Simulation summary

Within ωB97M-V//r2SCAN+rVV10, (tert-butylimido)tris(dimethylamido)tantalum adsorbed on methylated a-SiO<sub>2</sub> slab modeling SiOCH, bearing 2.8 Si-CH<sub>3</sub> groups and 1.4 OH groups per nm² (cell footprint 1.45 nm²) (remark: not checked against measurements; one patch of a glass that a learned potential made; the slab may have a lower form) is found to have a molecular E<sub>ads</sub>, negative for exothermic adsorption of -1.24 eV.